First-principles data

1. Zn2AgCuHf2Mg2 (No. 115): optB86b-vdW (remark: doubtful: it includes the strain energy of another functional's geometry) alloy formation enthalpy from the F-43m parent compounds MgHfCuZn and MgHfAgZn 0.162 meV atom⁻¹
2. Zn4AgCu3Hf4Mg4 (No. 215): optB86b-vdW (remark: doubtful: it includes the strain energy of another functional's geometry) alloy formation enthalpy from the F-43m parent compounds MgHfCuZn and MgHfAgZn 0.892 meV atom⁻¹